First-principles data

Q: What does r²SCAN+D3(BJ) give for alpha-tetrathiafulvalene (C6H4S4) [P2_1/c, No. 14] (P = 8 GPa)?
A: The longest C–neighbour distance in the first coordination sphere is 1.342 Å and the ΔV/V_0 is -22.50 %.

Q: What does r²SCAN give for Hf3NbCN2 [Imm2]?
A: The longest C–neighbour distance in the first coordination sphere is 2.290 Å.

Q: What does HSE06+D3 give for CH3N3O2S [P-1] (+1% uniaxial strain along [001])?
A: The longest C–neighbour distance in the first coordination sphere is 1.090 Å and the mean ε_trans is -0.710 %.

Task: estimate the r²SCAN result for SnGeSi7C3 [Cm, No. 8] ((001)-plane biaxial strain: -3%).
Answer: longest C–neighbour distance in the first coordination sphere 2.114 Å and strain along the (001) plane normal 2.185 %

Q: What does rVV10 give for C32H30O8S2 [P-1, No. 2]?
A: The longest C–neighbour distance in the first coordination sphere is 1.499 Å.

Task: estimate the r²SCAN result for Zr6CN4O [C2, No. 5] ((001)-plane biaxial strain: +1.5%).
Answer: longest C–neighbour distance in the first coordination sphere 2.299 Å and strain along the (001) plane normal -1.085 %

Q: What does HSE06+D3 give for C6H2Br2N2O [P212121]?
A: The longest C–neighbour distance in the first coordination sphere is 1.431 Å.

Q: What does r²SCAN+D3(BJ) give for C7H9NO2S [P1, No. 1] ((100)-plane biaxial strain: +1.5%)?
A: The longest C–neighbour distance in the first coordination sphere is 1.498 Å and the strain along the (100) plane normal is -1.418 %.

Q: What does r²SCAN give for ordered Sn0.5Si2.5C [Pmm2, No. 25]?
A: The longest C–neighbour distance in the first coordination sphere is 1.612 Å.

Q: What does r²SCAN+D3(BJ) give for C12H12Cl4AuN2 [P-1, No. 2] (P = 0.5 GPa)?
A: The longest C–neighbour distance in the first coordination sphere is 1.444 Å and the ΔV/V_0 is -2.919 %.

Task: estimate the r²SCAN result for SnGe4C [Cm, No. 8] (uniaxial strain ε = -0.5% along [001]).
Answer: longest C–neighbour distance in the first coordination sphere 2.210 Å and mean ε_trans 0.150 %

Q: What does r²SCAN+D3(BJ) give for C9H6FeO8 [P-1, No. 2] (P = 1 GPa)?
A: The longest C–neighbour distance in the first coordination sphere is 1.342 Å and the ΔV/V_0 is -7.236 %.

Q: What does r²SCAN give for V3PbC [Cmcm] (at 8 GPa)?
A: The longest C–neighbour distance in the first coordination sphere is 2.004 Å and the ΔV/V_0 is -5.177 %.

Q: What does r²SCAN+D3(BJ) give for C2H6Se6 [P2_1/c, No. 14] (P = 2 GPa)?
A: The longest C–neighbour distance in the first coordination sphere is 1.442 Å and the ΔV/V_0 is -14.28 %.

Task: estimate the r²SCAN+D3(BJ) result for CTe2 [Cmce, No. 64] (P = 1.5 GPa).
Answer: longest C–neighbour distance in the first coordination sphere 1.909 Å and ΔV/V_0 -13.45 %

Task: estimate the r²SCAN+D3(BJ) result for C24H12B2N4S4 [P-1].
Answer: longest C–neighbour distance in the first coordination sphere 1.433 Å

Q: What does HSE06+D3 give for C6H12Se2 [P-1] (at 1.5 GPa)?
A: The longest C–neighbour distance in the first coordination sphere is 1.485 Å and the ΔV/V_0 is -12.09 %.

Q: What does HSE06+D3 give for C10H8Br2F2Sb2Pt [P-1, No. 2] ((100)-plane biaxial strain: -1%)?
A: The longest C–neighbour distance in the first coordination sphere is 1.398 Å and the strain along the (100) plane normal is 0.642 %.

Task: estimate the r²SCAN result for Ag2CO3 [P21/m] (-0.75% uniaxial strain along [100]).
Answer: longest C–neighbour distance in the first coordination sphere 1.302 Å and mean ε_trans 0.169 %

Q: What does r²SCAN give for Si2C3 [C2/m, No. 12] (uniaxial strain ε = -1% along [100])?
A: The longest C–neighbour distance in the first coordination sphere is 1.919 Å and the mean ε_trans is 0.139 %.

Q: What does r²SCAN give for HfZr5C6 [C2/m] (+1.5% biaxial strain in the (100) plane)?
A: The longest C–neighbour distance in the first coordination sphere is 2.382 Å and the strain along the (100) plane normal is -0.781 %.

Q: What does HSE06+D3 give for C7H6Cl4N2O2 [Cc, No. 9] (P = 2 GPa)?
A: The longest C–neighbour distance in the first coordination sphere is 1.564 Å and the ΔV/V_0 is -11.11 %.

Task: estimate the r²SCAN+D3(BJ) result for C26H10N4 [P-1, No. 2] (P = 6 GPa).
Answer: longest C–neighbour distance in the first coordination sphere 1.442 Å and ΔV/V_0 -21.12 %

Q: What does HSE06+D3 give for C6H4Br2S [P2_1/c, No. 14] (P = 0.5 GPa)?
A: The longest C–neighbour distance in the first coordination sphere is 1.437 Å and the ΔV/V_0 is -5.197 %.

Q: What does r²SCAN+D3(BJ) give for C6H4BCl3N2Se [C2/m, No. 12] (P = 3 GPa)?
A: The longest C–neighbour distance in the first coordination sphere is 1.438 Å and the ΔV/V_0 is -13.85 %.

Q: What does r²SCAN+D3(BJ) give for C20H10N2 [P-1, No. 2] (P = 4 GPa)?
A: The longest C–neighbour distance in the first coordination sphere is 1.442 Å and the ΔV/V_0 is -15.36 %.

Q: What does r²SCAN give for Y2Cr2C3 [C2/m] (-2% biaxial strain in the (001) plane)?
A: The longest C–neighbour distance in the first coordination sphere is 2.003 Å and the strain along the (001) plane normal is 1.712 %.

Task: estimate the r²SCAN+D3(BJ) result for C8H4Cl2N2 [C2/c, No. 15] (P = 2 GPa).
Answer: longest C–neighbour distance in the first coordination sphere 1.425 Å and ΔV/V_0 -11.05 %

Task: estimate the r²SCAN result for Sn4CSi3 [Amm2, No. 38] ((001)-plane biaxial strain: +0.5%).
Answer: longest C–neighbour distance in the first coordination sphere 2.392 Å and strain along the (001) plane normal -0.449 %

Q: What does r²SCAN+D3(BJ) give for C2H3N [P2_1/c, No. 14] (P = 6 GPa)?
A: The longest C–neighbour distance in the first coordination sphere is 1.152 Å and the ΔV/V_0 is -21.64 %.

Q: What does HSE06+D3 give for C28H16N2 [C2/c, No. 15] (P = 6 GPa)?
A: The longest C–neighbour distance in the first coordination sphere is 1.418 Å and the ΔV/V_0 is -21.68 %.

Task: estimate the r²SCAN+D3(BJ) result for C12H10N2Te2 [P1, No. 1] (P = 1.5 GPa).
Answer: longest C–neighbour distance in the first coordination sphere 1.496 Å and ΔV/V_0 -8.529 %